First-principles data

1. pair of neutral Ba and Bi atoms in vacuum, lowest-energy electronic solution found, head-on encounter, energy as E_CM: scalar-relativistic ωB97M-V (remark: not checked against measurements; lacks spin-orbit coupling, which matters here) internuclear separation at closest approach for E = 1 eV 2.417 Å, internuclear separation at closest approach for E = 3 eV 2.265 Å, internuclear separation at closest approach for E = 10 eV 2.007 Å, internuclear separation at closest approach for E = 30 eV 1.708 Å, internuclear separation at closest approach for E = 100 eV 1.363 Å
2. pair of neutral Al and P atoms in vacuum, lowest-energy electronic solution found, head-on encounter, energy as E_CM: scalar-relativistic LDA (remark: not checked against measurements) internuclear separation at closest approach for E = 1 eV 1.617 Å, internuclear separation at closest approach for E = 3 eV 1.538 Å, internuclear separation at closest approach for E = 10 eV 1.370 Å, internuclear separation at closest approach for E = 30 eV 1.129 Å, internuclear separation at closest approach for E = 100 eV 0.827 Å, internuclear separation at closest approach for E = 300 eV 0.603 Å